Simulation summary

Task: estimate the HSE06 result for Nb on Hf's site next to a vacancy of O in monoclinic HfO2 (P21/c) (in its lowest form at each charge) (remark: the supercell may bias an open shell's anisotropy; not checked against measurements).
Answer: CTL (0/-1) referenced to the valence band edge, cell volume changed hydrostatically by -1.5% 4.673 eV, CTL (0/-1) referenced to the valence band edge, cell volume changed hydrostatically by +1.5% 4.560 eV, ε(0/-1) − E_VBM at -2% biaxial (001) strain 4.780 eV, ε(0/-1) − E_VBM at +2% biaxial (001) strain 4.475 eV, (0/-1) charge transition level above the VBM at -1% strain under uniaxial stress along [100] 4.659 eV and (0/-1) charge transition level above the VBM at +1% strain under uniaxial stress along [100] 4.556 eV

Q: What does HSE06 on r2SCAN geometries give for the O atom (of those within 4 Å) whose 1s level changes most at interstitial H (charge -1) in amorphous 1:3:2 indium-gallium-zinc oxide (remark: such values missed their lab check; a learned potential made the glass; some sites aren't minima in HSE06; some sites include a lasting rearrangement of the glass; most sites probably have a lower form)?
A: The mean abs(C_Q) of ¹⁷O over 3 sites coordinated by 1 In, 2 Ga and 1 Zn is 2.26 MHz, the mean abs(C_Q) of ¹⁷O over 6 sites coordinated by 1 In, 1 Ga and 1 Zn is 4.41 MHz and the mean abs(C_Q) of ¹⁷O over 4 sites coordinated by 1 In, 1 Ga and 2 Zn is 2.93 MHz.

Q: What does binary-encounter-Bethe (BEB) theory on G0W0 levels//ωB97X-D3(BJ) give for gaseous GeMe2(CF3) (name: dimethyl(trifluoromethyl)germanium) (remark: this method missed its lab check)?
A: The peak total electron-impact ionisation cross-section is 14.4 Å².

Task: estimate the binary-encounter-Bethe (BEB) theory on Hartree-Fock orbitals with an ωB97M-V threshold result for gaseous Fe(PF3) (name: (trifluorophosphine)iron) (remark: not checked against measurements; a ground state's spin is unsure).
Answer: 8 eV total electron ionisation (EI) cross-section 0.507 Å² and 10 eV total electron ionisation (EI) cross-section 1.18 Å²

Q: What does optB86b-vdW on r2SCAN geometries give for vacancy-mediated niobium diffusion in TaSi2 (P6222) (substitutional on the Ta site, paired with V_Ta) (remark: not checked against measurements; an upper bound; activation energies built on it missed their lab check)?
A: The Em along [001] is 5.37 eV, the upper bound on the 3D migration barrier is 5.39 eV and the maximum saddle-point energy of the dopant-moving jumps, with the lowest dopant–vacancy pair as zero is 5.18 eV.

Q: What does r2SCAN give for an In atom (bonded to 6 O; 3.90 Å from the defect) at an O vacancy with one H 2.4 Å away (charge -1; as H on metal; the missing O was bonded to 1 In and 2 Ga; the metals nearest to the vacant site are Ga at 1.3 Å, In at 1.9 Å, Ga at 2.2 Å, Ga at 3.6 Å and In at 3.6 Å) in amorphous oxide of In and Ga in the atomic ratio 1:1 (remark: such values missed their lab check, which had only other elements; a learned potential made the glass; metals trap two of the electrons, and in HSE06 such forms are almost never as stable as charge +1; the sign means little, as η is near 1)?
A: The ¹¹⁵In quadrupolar coupling constant C_Q is 171 MHz and the asymmetry parameter η of the electric field gradient tensor is 0.92.

Q: What does r2SCAN+rVV10 give for a surface Zn atom (bonded to 4 O, and to O of the adsorbate; 1.3 Å below the adsorbate-free surface's top heavy atom) beside reacted hexafluoroacetylacetone (enol) (split into C5HF6O2 (on Zn) and H (on O)) on hydroxylated wurtzite ZnO(10-10), with 3.0 terminal OH, 3.0 bridging OH and 3.0 H2O per nm² (coverage 0.75 per nm²) (remark: other products may be lower)?
A: The shortest Zn–O bond is 2.04 Å, the largest bonded Zn–O distance is 2.12 Å and the Zn(surface)-O(adsorbate) bond distance is 2.19 Å.

Task: estimate the PBE0-D3(BJ)/SMD//B3LYP-D4 result for the aqueous cleavage of the In-O bond of In(OH)2(H2O)-OZn(OH)(H2O)2 (a cluster model of an oxide of In, Ga, Zn or Sn, such as IGZO or ITO) by oxalic acid (with 3 extra explicit water molecules and 1 M etchant, route where the new group first attaches to the metal) (remark: this method missed its lab check; a structure keeps a stray imaginary mode; includes the metal's uptake of water; the metal may hold too few waters; forms with a further bridge, which can be much lower, were left out).
Answer: ΔG(separated reactants → product complex) at 25 °C -82.2 kJ mol⁻¹

Task: estimate the r2SCAN+rVV10 result for gadolinium replacing molybdenum in 2H-MoTe2.
Answer: Bader charge of the Gd atom in charge state 0 1.47 e, Bader charge of the Gd atom in charge state -1 1.45 e, Bader charge of the Gd atom in charge state -2 1.42 e and Bader charge of the Gd atom in charge state -3 1.40 e

Q: What does HISS give for an O dangling bond (backed by three Hf) with Cl in place of the O near the interface of amorphous HfO2 on monolayer MoS2 (2.0 Å into the amorphous HfO2 from interface 1) (remark: one site in one model; not checked against measurements)?
A: The passivation reaction energy (negative if exothermic) exchanging atoms with Cl2 molecules and O2 molecules (Fermi level at mid-gap of monolayer MoS2) is -0.43 eV.

Task: estimate the r2SCAN with HSE06 band edges result for interstitial iron in B-Nb2O5 (μi = μi(pure element) for every species) (remark: a lower state may be missing; not checked against measurements).
Answer: formation energy for EF in the middle of the band gap -2.69 eV and q minimizing the formation energy E_f(q) at EF = Eg/2 above the VBM 3 e

Q: What does r2SCAN give for grain boundary diffusion of Ti in bcc Mo along the Σ3(112)[1-10] symmetric tilt boundary (remark: this method missed its lab check)?
A: The segregation energy from the energetically most favorable site in bulk molybdenum (negative if exothermic) is 0.12 eV.

Task: estimate the RPBE ΔSCF on r2SCAN+rVV10 geometries result for an O atom (bonded to H and C, and to Al of the surface) of intact adsorbed hexafluoroacetylacetone (enol) on bare Al(111) slab (at a coverage of 0.91/nm²) (remark: not checked against measurements).
Answer: core-level O 1s binding-energy shift (relative to O bonded to H and C in gaseous Hhfac, after adding the adsorbate-free surface's work function) -2.52 eV

Q: What does ωB97M-V/SMD//B3LYP-D4 give for the intermediate in the aqueous cleavage of the Si-Br bond of Si(SiH3)3-Br (a cluster model of silicon after a halogen's etch) by acid hydrolysis with H3O⁺ (4 further explicit waters, etchant at 1 mol/L, associative path; at this point: adduct)?
A: The Wiberg bond index of the Si–Br bond to the leaving group is 0.35, the IAO-derived charge of the silicon center is 0.29 e, the q_IAO(leaving Br) is -0.63 e and the Wiberg bond index of the newly formed Si–O bond is 0.40.

Q: What does r2SCAN+rVV10 give for the etch reaction SrF2(s) + en(g) → SrF2(en)(g) (en = ethylenediamine) of periodic bulk crystal of SrF2 (Fm-3m)?
A: The overall reaction energy per removed atom is 3.19 eV.

Q: What does PBEsol ΔSCF on HSE06 geometries give for a Zn atom (bonded to 4 O at 1.90 to 2.09 Å; 3.2 Å from the defect's centre; 1.8 Å into the amorphous InGaZnO4 from the interface) at an O vacancy with added F (charge +1; 4.0 Å into the amorphous InGaZnO4 from the interface) in a stack of model 2 of an amorphous SiO2 film on amorphous InGaZnO4 (remark: atoms' shifts narrowly missed their lab check; one small model of the interface; includes a wider rearrangement of the stack; atoms move off their sites)?
A: The zinc 2p binding energy minus its average over the interior of the amorphous InGaZnO4 lacking the defect is 0.43 eV, the initial-state Zn 2p CLS vs. the mean line of the defect-free a-InGaZnO4 interior is 0.27 eV and the Zn 2p CLS, screening part (ref. mean line inside defect-free a-InGaZnO4) is 0.16 eV.

Q: What does r2SCAN give for Sn segregated at the Σ3 (111)[1-10] symmetric tilt grain boundary in fcc Ir (most stable site, solute coverage of 1 atom per 0.77 nm²)?
A: The r_min(Sn–Ir) measured from the solute is 2.76 Å, the Bader charge on the Sn solute atom is 1.18 e and the atomic volume of the Sn solute (Voronoi) is 14.9 Å3.

Task: estimate the rev-vdW-DF2 result for atomic nitrogen on the (0001) surface of ferromagnetic cobalt (weakest-bound N at 4.2 atoms/nm² (2/cell), most stable site, others still adsorbed).
Answer: maximum host-atom displacement induced by all N atoms in the cell 0.07 Å and total host strain energy E_strain from all N atoms in the cell 0.14 eV

Task: estimate the PBEsol on r2SCAN+rVV10 geometries result for anatase TiO2 with 1 Pb for Ti and 2 F for O in 16 formula units (lowest arrangement found, stress-free, space group P-4m2, the ideal anatase cell's axes a ≤ b) (remark: not checked against measurements).
Answer: site-averaged aa component of the O Born effective charge tensor -3.12 e, average Z*bb(O) -3.12 e, mean Born effective charge Z*cc of O -2.89 e, site-averaged aa component of the F Born effective charge tensor -2.29 e, average Z*bb(F) -2.29 e and mean Born effective charge Z*cc of F -0.93 e

Task: estimate the PBEsol result for NiAl (Pm-3m) (tensile axis ∥ [221], all other σij = 0) (remark: the same calculation in r2SCAN missed its lab check; in r2SCAN an instability sets in before the peak).
Answer: ideal tensile strength σ_ideal at the first Cauchy stress maximum 23.0 GPa

Q: What does r2SCAN give for vacancy-mediated gallium diffusion in MoSi2 (I4/mmm) (Si sublattice, paired with V_Si, rich limits at the elemental references or the onset of spontaneous vacancy formation, other compounds not considered) (remark: this method missed its lab check; may not be converged with the cell's size; diffusion in real samples may be far faster)?
A: The activation energy for diffusion including vacancy formation in the molybdenum-rich limit is 2.49 eV and the activation energy for diffusion including vacancy formation in the silicon-rich limit is 3.20 eV.

Q: What does PBEsol ΔSCF on r2SCAN+rVV10 geometries give for a C atom (in C5HF6O2; bonded to O and 2 C; one of 2 alike) of reacted hexafluoroacetylacetone (enol) (split into C5HF6O2 (on Y) and H (on O)) on hydroxylated cubic bixbyite Y2O3(111) (3.1 bridging OH/nm²) (at a coverage of 0.52/nm²) (remark: not checked against measurements; other products may be lower; less sure, as electrons probably drifted into a level that the hole pulls down)?
A: The core-level C 1s binding-energy shift (relative to C bonded to O and 2 C in gaseous Hhfac, a mean over 2 such atoms) is -2.65 eV.

Q: What does binary-encounter-Bethe (BEB) theory on G0W0 levels//ωB97X-D3(BJ) give for gaseous NiOI (name: iodooxonickel) (remark: not checked against measurements)?
A: The 70 eV total electron ionisation (EI) cross-section is 9.96 Å², the 100 eV total electron ionisation (EI) cross-section is 9.71 Å², the 200 eV total electron ionisation (EI) cross-section is 8.03 Å², the 500 eV total electron ionisation (EI) cross-section is 5.06 Å² and the 1000 eV total electron ionisation (EI) cross-section is 3.20 Å².

Q: What does binary-encounter-Bethe (BEB) theory on G0W0 levels//ωB97X-D3(BJ) give for gaseous TaF5(SMe2) (name: (dimethyl sulfide)pentafluorotantalum) (remark: not checked against measurements)?
A: The peak total electron-impact ionisation cross-section is 18.6 Å² and the E(σ_max) for electron-impact ionization is 96 eV.